DFT results

HfTi2O(130) surface [Cmmm, orthorhombic] by r2SCAN -> E_surf 2.30 J m-2